Simulation summary

Crystal, Space group, Case, measured, Functional, Result
SnTaV2O8, Cmmm, -, -, r2SCAN+U, Bader volume averaged over Sn sites 9.9 Å^3; Bader volume averaged over Ta sites 8.9 Å^3; Bader volume averaged over V sites 7.5 Å^3; Bader volume averaged over O sites 12.3 Å^3
Ba5Ga2, "Ibam, No. 72", -, -, r²SCAN, site-projected magnetic moment of Ga -0.13 μB
ZrGeMoO6, "P4_2nm, No. 102", -, -, r2SCAN+U, net spin moment 0.00 Bohr magnetons per atom
Ba3OSeS, "P2_1/m, No. 11", -, -, r2SCAN+rVV10, Ba 5p orbital occupancy per atom 6.0; centre of gravity of the occupied Ba 5p states with respect to the top of the valence band -11.42 eV; O 2p orbital occupancy per atom 5.4; centre of gravity of the occupied O 2p states with respect to the top of the valence band -0.76 eV; Se 4p orbital occupancy per atom 5.4; centre of gravity of the occupied Se 4p states with respect to the top of the valence band -0.68 eV
Na2TiSi4O11, "I4/m, No. 87", -, -, r²SCAN, electron DOS effective mass 14 m_0; conduction-band effective DOS at 300 K 1.3e+21 cm^-3; energy separation to the next conduction band 0.00 eV; hole effective mass 44 m_0; hole DOS mass m_dh 23 m_0; valence band effective density of states N_v at 300 K 2.7e+21 cm^-3
Cu2O, "Imma, No. 74", -, "Cu2O (cuprite, Pn-3m): band gap 2.17 eV; Cu2O (phase not stated): band gap 2.1 eV (298 K, from conductivity slope or optical absorption edge, not stated which)", HSE06, calculated direct gap E_g^dir 1.17 eV; calculated E_gap with SO coupling 0.80 eV; calculated min. direct gap (incl. SOC) 1.09 eV
La3Au2In3, "P-62m, No. 189", -, -, r²SCAN, average net Bader charge per La atom 1.46 e; average net Bader charge per Au atom -1.39 e; average net Bader charge per In atom -0.53 e
AlTe, P-3m1, -, -, r2SCAN+rVV10, Al 3p orbital occupancy per atom 1.9; Te 5s orbital occupancy per atom 1.7; centre of gravity of the occupied Te 5s states with respect to the top of the valence band -11.65 eV; Te 5p orbital occupancy per atom 4.3; centre of gravity of the occupied Te 5p states with respect to the top of the valence band -3.16 eV
CaP, "P-6m2, No. 187", -, -, r²SCAN, hole effective mass in the ab plane 0.70 m_0; effective mass of holes in the c direction 0.45 m_0
Sc3PtAuIn3, "P-6, No. 174", -, -, r²SCAN, DOS at E_F with SOC 0.52 per eV per atom
BaScO3, Pm-3m, -, -, r²SCAN, "CIE L* 25; CIE a* 26; CIELAB b* (+ yellow, − blue) 7; colour coordinate C* (CIELAB) 27"
In5Ga2Sn2, "C2/m, No. 12", -, -, r²SCAN, real dielectric function ε_1(633 nm) -31; imaginary part of the dielectric function at 633 nm 28
RuRh2, "I4/mmm, No. 139", -, -, r²SCAN, real dielectric function ε_1(633 nm) -36; imaginary part of the dielectric function at 633 nm 41
W10GeSi5, "I422, No. 97", -, -, r²SCAN, Si 3p orbital occupancy per atom 2.8; occupied Si 3p band centre relative to E_F -5.14 eV
La2Zn3Si6, Cmcm, -, -, r²SCAN, R(450 nm) 57 %; R(550 nm) 52 %; R(633 nm) 53 %; R(650 nm) 53 %
Ni4RuAl5, P4/mmm, -, -, r²SCAN, stiffness matrix element C11 260 GPa; stiffness matrix element C12 140 GPa; stiffness matrix element C13 146 GPa; stiffness matrix element C33 263 GPa; stiffness matrix element C44 128 GPa; stiffness matrix element C66 136 GPa
Cs3TeO4F, "P-43m, No. 215", -, -, r2SCAN+rVV10, stiffness matrix element C11 36.8 GPa; stiffness matrix element C12 22.0 GPa; stiffness matrix element C44 12.3 GPa
MnAlCm3S7, "P6_3, No. 173", -, -, r2SCAN shifted to the HSE06 gap, long-wavelength refractive index 2.53; electronic dielectric constant 6.42; 589 nm refractive index 2.68; optical birefringence (λ → ∞) 0.005; Δn at 589 nm 0.015; Abbe number 12
RbGaAl2Br8, "R-3, No. 148", -, -, r2SCAN+rVV10, energy separation between the two highest valence bands 0.67 eV
CsGdHgTe3, "Cmcm, No. 63", 155Gd Mössbauer spectrum, -, r2SCAN+rVV10, gadolinium isomer shift δ_IS (rel. to source in SmPd3 matrix) 0.57 mm/s; Gd quadrupole interaction eQV_zz 3.12 mm/s; principal component of the electric field gradient at the gadolinium site 7.09 ×10²¹ V/m²; electric field gradient asymmetry η at the gadolinium nucleus 0.27
MnGa2Se4, "I-42m, No. 121", -, -, r²SCAN, Mn 3d orbital occupancy per atom 5.3; centre of gravity of the occupied Mn 3d states with respect to the top of the valence band -2.81 eV; Ga 4s orbital occupancy per atom 1.0; centre of gravity of the occupied Ga 4s states with respect to the top of the valence band -7.32 eV; Ga 4p orbital occupancy per atom 1.7; Se 4p orbital occupancy per atom 4.6
SrCu2In5, Immm, -, -, r²SCAN, Bader volume averaged over Sr sites 21.4 Å^3; Bader volume averaged over Cu sites 18.4 Å^3; Bader volume averaged over In sites 25.0 Å^3
C16H19CrS2, "P-1, No. 2", -, -, r2SCAN+rVV10, V/N 9.5 Å³/atom
Sc4CP2, Pbam, -, -, r²SCAN, volume magnetization μ_0M 0.11 T; spin polarisation at the Fermi level 3 %